DFT results

pyrochlore iridate Ir2Y2O7 by DFT-r2SCAN => G-modulus 94 GPa, elastic modulus 247 GPa
Nb3Cl7 (space group Cmce) by G0W0 with spin-orbit coupling => calculated energy band gap 1.84 eV
SnZnBa6O2(010) surface (space group #44) by DFT-r2SCAN (remark: on (010), with the saddle 0.29 eV below the gas) => r²SCAN barrier height E_b for dissociative chemisorption of gaseous NH3 0.00 eV
AlSi2C2N(010) surface (space group #36) by DFT-r2SCAN => E_surf 2.53 J/m²